intermetallic MgAu2ZnGa (P3m1, no. 156)
functional: r²SCAN
volume: 18 Å³ per atom

intermetallic IrPd2In4 (I4/mmm, no. 139)
functional: r²SCAN
volume: 19 Å³ per atom

MgSrSF2 (P4mm, no. 99)
functional: r²SCAN
volume: 17 Å³ per atom

Ba8MgZn2 (C2/m)
functional: r²SCAN
volume: 47 Å³ per atom